{"compound": "amorphous InGaZnO4 surface with OH at an areal density of 6.9 nm⁻²", "system": "Cl atom (bonded to Hf; accepting an H bond from O; Cl-Hf 2.43 Å) of intact adsorbed HfCl4, coverage 0.86 per nm²", "method": "PBEsol ΔSCF on r²SCAN+rVV10 geometries", "remark": "not checked against measurements; one small patch, and a learned potential made the glass; the surface is metastable, as it has a lower form; a bond of the surface opens", "Cl 2p3/2 core-level shift with respect to Hf-bound Cl in gaseous HfCl4 [eV]": -3.69}
{"compound": "a-InGaZnO (In:Ga:Zn = 2:1:1)", "system": "In atom (bonded to 5 O; 2.64 Å from the defect) at an O vacancy holding one H (charge -1; as H on metal; the missing O was bonded to 1 In, 1 Ga and 1 Zn; nearest metals In at 2.2 Å, In at 2.6 Å, Ga at 3.3 Å, Zn at 3.6 Å and Ga at 3.8 Å)", "method": "DFT (r2SCAN)", "remark": "such values missed their lab check, which had only other elements; a learned potential made the glass; it may ionize in a larger cell; metals trap two of the electrons, and in HSE06 such forms are almost never as stable as charge +1; includes a lasting rearrangement of the glass", "¹¹⁵In NMR quadrupolar coupling parameter C_Q [MHz]": -245, "η (EFG)": 0.56}
{"compound": "reaction TiNI3* + H* → TiNI2* + HI* on the N/Ti-terminated TiN(100) surface", "method": "harmonic transition-state theory on r²SCAN+rVV10//rev-vdW-DF2", "remark": "the same calculation in rev-vdW-DF2 missed its lab check on barriers", "common logarithm of the rate constant of the forward reaction in s⁻¹ per site, at 200 °C and unit coverages": -5.0, "common logarithm of the rate constant of the forward reaction in s⁻¹ per site, at 300 °C and unit coverages": -1.8, "common logarithm of the rate constant of the forward reaction in s⁻¹ per site, at 400 °C and unit coverages": 0.5, "base-10 logarithm of the per-site reverse rate constant in s⁻¹ at 300 °C and unit coverages": 12.0}
{"compound": "am-Ga2O3", "system": "Ga atom (neighbours O at 1.80, 1.80, 1.87 and 1.88 Å; nearest metal Ga at 2.86 Å; 2.11 Å from the defect) at an O vacancy (charge +1; the missing O was bonded to 3 Ga; nearest metals Ga at 1.8 Å, Ga at 2.1 Å, Ga at 3.0 Å, Ga at 3.2 Å and Ga at 3.3 Å)", "method": "LAK on r²SCAN geometries", "remark": "a learned potential made the glass; this form is never the stable one in HSE06", "local s spin magnetization inside the PAW sphere [electrons]": -0.001, "l = 1 projected spin population in the atom's PAW augmentation sphere [electrons]": 0.001, "atomic d spin population ρ_d within the PAW radius [electrons]": 0.006}
{"compound": "interfacial Si dangling bond (C₃ back-bonds) at nitrided SiO2 on polar 4H-SiC", "system": "0.7 Å into the 4H-SiC from interface 1, the Si face, (0001), of 4H-SiC against nitrided SiO2, total charge 0, reaction: Si• + H2 → Si-H + H", "method": "DFT (r2SCAN)", "remark": "one path at one site in one model; the same calculation in HSE06 missed its lab check", "IS energy referenced to the separated reactants, neutral dangling bond and gas-phase H2 [eV]": 0.16, "reaction energy from isolated reactants to isolated products [eV]": 0.78}
{"compound": "gas-phase dissociation LaCl2(NMe2)⁺ → LaCl2⁺ + NMe2", "method": "ωB97M-V//ωB97X-D3(BJ)", "remark": "not checked against measurements", "dissociation energy D_0 [eV]": 2.04}
{"compound": "an isolated pair of neutral H and S atoms", "system": "lowest electronic state found, head-on collision, by centre-of-mass energy", "method": "scalar-relativistic PBE0", "remark": "not checked against measurements", "distance of closest approach at 1 eV [Å]": 0.939, "distance of closest approach at 3 eV [Å]": 0.888, "distance of closest approach at 10 eV [Å]": 0.775, "distance of closest approach at 30 eV [Å]": 0.618, "distance of closest approach at 100 eV [Å]": 0.4107, "distance of closest approach at 300 eV [Å]": 0.2359}
{"compound": "cubic LiRuGa2", "space_group": "Fm-3m", "system": "r2SCAN structure", "method": "r²SCAN + Boltzmann transport with a constant mean free path", "remark": "not checked against measurements", "[ρ(B) − ρ(0)]/ρ(0) (orbital, B ⊥ J, mean of three axes, Bλ = 100 T nm) [%]": 0.41, "[ρ(B) − ρ(0)]/ρ(0) (orbital, B ⊥ J, mean of three axes, Bλ = 1000 T nm) [%]": 16, "ordinary (orbital) longitudinal magnetoresistance averaged over three axes at a field–mean-free-path product of 100 T nm [%]": 0.21, "ordinary (orbital) longitudinal magnetoresistance averaged over three axes at a field–mean-free-path product of 1000 T nm [%]": 7.5}
{"compound": "gaseous ClF", "system": "name: chlorine monofluoride", "method": "ωB97X-D3(BJ)", "zero-point energy E_ZP [eV]": 0.052, "vibrational frequency (harmonic) [cm⁻¹]": 832}
{"compound": "bare Si(100), with buckled dimers (p(2×2))", "system": "etch step (*Si)2(*SiI)SiI → the surface without it + SiI2(g) (SiI2 leaving, with its neighbour's I; once the site has reacted with 1 I2), 1.18 nm² cell", "method": "RPBE//r²SCAN+rVV10", "remark": "not checked against measurements; for the first to leave a perfect terrace; it's only for a move to another site", "E_rxn to the adsorbed product state [eV]": 2.37}
{"compound": "rutile SnO2", "space_group": "P42/mnm", "system": "Pt on Sn's site, neutral, 1e20 defects/cm³, averaged over directions", "method": "PBEsol (partly with r²SCAN force constants) + T-matrix and Boltzmann transport", "remark": "the same calculation in r2SCAN missed its lab check", "lattice thermal conductivity at room temperature with a boundary scattering length of 20 nm [W m-1 K-1]": 10.1, "lattice thermal conductivity at room temperature with a boundary scattering length of 100 nm [W m-1 K-1]": 18.3, "lattice thermal conductivity at room temperature with a boundary scattering length of 1000 nm [W m-1 K-1]": 27.8}
{"compound": "gas-phase dissociation WO2Me2⁺ → W(O)Me2 + O⁺", "method": "ωB97M-V//ωB97X-D3(BJ)", "remark": "not checked against measurements; a ground state's spin is unsure", "dissociation energy D_0 [eV]": 10.74}
{"compound": "BuOH adsorbed on amorphous HfO2 with 6.7 OH per nm²", "system": "coverage 0.84 per nm², intact", "method": "HSE06-D3//r²SCAN+rVV10", "remark": "not checked against measurements; one small patch, and a learned potential made the glass", "adsorption energy, negative when adsorption is favourable [eV]": -1.43}
{"compound": "hafnon (hafnium(IV) silicate)", "system": "P_Si, charge -2, spin 1/2, about C1 symmetry, nucleus: Si with 4 O at 1.66 to 1.75 Å and 1 P at 2.44 Å, 2.44 Å from the atom with the most spin", "method": "DD-PBE0 on HSE06 geometries", "remark": "this charge is never the stable one; the isotropic part lacks core polarization", "²⁹Si isotropic hyperfine coupling constant [MHz]": -47.0, "anisotropic part b of the silicon-29 hyperfine interaction (where A∥ = a + 2b) [MHz]": -5.08}
{"compound": "Ru(0001) with one fcc-bound H atom per top-layer Ru atom", "system": "C atom (in C9H24NO3Si, which has no bond to the surface; bonded to 2 H and 2 C) of reacted (3-aminopropyl)triethoxysilane (turned into C9H24NO3Si (with H from the slab, with no bond to the surface)), coverage 0.63 per nm²", "method": "PBEsol ΔSCF on r²SCAN+rVV10 geometries", "remark": "not checked against measurements; other products may be lower; the hole is probably overscreened in this small cell", "core-level C 1s binding-energy shift (relative to C bonded to 2 H and 2 C in gaseous APTES, after adding the adsorbate-free surface's work function) [eV]": 0.85}
{"compound": "a-Al2O3 slab with 7.2 surface OH per nm²", "system": "reaction Mo(CO)6 → Mo(CO)5* + CO at a full inhibitor layer of methanesulfonic acid (bound by MeSO3H + OH* → CH3SO3* + H2O; 3.6 per nm²), 1.11 nm² cell, gas at 10 Pa", "method": "transition-state theory on rev-vdW-DF2//r²SCAN+rVV10", "remark": "not checked against measurements; an unconfirmed saddle; one patch of a glass that a learned potential made; the slab has a lower form; with estimated vibrations", "log10 of the net turnover frequency in s⁻¹ at 150 °C, neglecting competing reactions": -29.4, "log10 of the net turnover frequency in s⁻¹ at 250 °C, neglecting competing reactions": -23.6, "log10 of the net turnover frequency in s⁻¹ at 350 °C, neglecting competing reactions": -19.7}
{"compound": "the gas-phase reaction [Zn(NHtBu)2]2 → 2 Zn(NHtBu)2", "method": "PBE0-D3(BJ)", "remark": "not checked against measurements", "enthalpy of dissociation at 298 K [kJ mol⁻¹]": 157.7, "ΔS_rxn at 298 K and 1 bar [J/(mol K)]": 228}
{"compound": "zinc-blende GeSi", "space_group": "F-43m", "system": "Nb on Ge's site", "method": "r²SCAN with HSE06 band edges", "remark": "less sure for a partly filled d or f shell; a charge may not be stable", "trap level E_t − E_v (+1/0) [eV]": 0.21, "trap depth E_c − E_t (+1/0) [eV]": 0.88, "trap level E_t − E_v (0/-1) [eV]": 0.38, "trap depth E_c − E_t (0/-1) [eV]": 0.71}
{"compound": "HF adsorbed on dried amorphous SiO2, with strained, exposed Si and 1.4 free OH per nm²", "system": "coverage 0.69 per nm², intact", "method": "r²SCAN+rVV10", "remark": "this method missed its lab check; one small patch, and a learned potential made the glass; the surface is metastable, as it has a lower form", "adsorption energy, negative when adsorption is favourable [eV]": -0.76}
{"compound": "clean C54-TiSi2(001)", "system": "reaction [C6H6N]* + HfCl4 → Cl* + [C6H6N]HfCl3 at a full inhibitor layer of aniline (bound by aniline → C6H6N* + H*; 4.5 per nm²), less one molecule per cell,, 1.57 nm² cell", "method": "r²SCAN+rVV10", "remark": "not checked against measurements; from a constrained structure, not a true saddle; the products lie above the transition state; the slab has a lower form", "TS energy relative to separated reactants [eV]": -0.29}
{"compound": "gas-phase dissociative electron attachment e⁻ + Si(nPr)Cl → Si(nPr) + Cl⁻", "method": "r²SCAN-D4//ωB97X-D3(BJ)", "remark": "not checked against measurements", "thermochemical threshold E_th(0 K) [eV]": 0.92}
{"compound": "a-Si3N4 with 4.3 NH2/nm² and 4.3 NH/nm²", "system": "reaction Mo(CO)6 → MoC6O6(NH2)* (in which the surface's Si-N bond parts, with what it took from the surface in brackets) at a full inhibitor layer of butanoic acid (bound by nPrCOOH + NH2* → C4H7O2* + NH3; 4.3 per nm²), less one molecule per cell,, 1.16 nm² cell", "method": "rev-vdW-DF2//r²SCAN+rVV10", "remark": "not checked against measurements; its edge-sharing tetrahedra may be unusually reactive; one patch of a glass that a learned potential made; the slab has a lower form", "TS energy relative to separated reactants [eV]": 1.31, "E_a from the adsorbed state [eV]": 1.85, "transition-state energy difference between the inhibited and uninhibited surfaces (inhibited − uninhibited, each at its best site) [eV]": 0.28, "energy of the adsorbed products relative to the separated reactants [eV]": -0.13}
{"compound": "Rh", "space_group": "Fm-3m", "system": "Cu on Rh's site at the intrinsic stacking fault on (111)", "method": "DFT (r2SCAN)", "remark": "this method missed its lab check", "change in fault energy per 1% of sites, estimated for a dilute random solid solution [mJ/m²]": -8.1}
{"compound": "Ga dangling bond (backed by two As and one O) with added Cl near the interface of Al2O3 on cation-terminated In0.5Ga0.5As(001)", "system": "0.4 Å into the In0.5Ga0.5As from interface 1, the upper cation-terminated (001) face of In0.5Ga0.5As against Al2O3", "method": "HISS", "remark": "one site in one model; the site was built around H, so may be tight; a lower structure may be missing; not checked against measurements", "passivation reaction energy relative to Cl2 molecules, with the Fermi level at In0.5Ga0.5As midgap (negative if exothermic) [eV]": -2.19, "passivation reaction energy (negative if exothermic) from HCl, releasing 1/2 H2 (Fermi level at mid-gap of In0.5Ga0.5As) [eV]": -1.18}